First-principles data

low-density amorphous InGaZnO4 (4.75 g/cm³), O atom (bonded to 3 In; 3.45 Å from the defect) at interstitial H (charge -1; as H on metal; nearest metals Ga at 1.6 Å, In at 2.2 Å, Zn at 3.5 Å, Zn at 3.8 Å and In at 4.0 Å)
functional: LAK on r2SCAN geometries
remark: such values missed their lab check; a learned potential made the glass; usually not the lowest form at this charge
quadrupole coupling C_Q of ¹⁷O: 3.49 MHz